CsC4O3N2H4I (P-1), electrons
functional: r2SCAN with spin–orbit coupling
remark: The electrons are so heavy that they may hop rather than move in bands, which the calculation assumes
Seebeck coefficient at 900 K and a carrier concentration of 1e+18 cm⁻³: -756 uV/K
Seebeck coefficient at 900 K and a carrier concentration of 1e+19 cm⁻³: -558 uV/K
Seebeck coefficient at 900 K and a carrier concentration of 1e+20 cm⁻³: -358 uV/K
Seebeck coefficient at 900 K and a carrier concentration of 1e+21 cm⁻³: -154 uV/K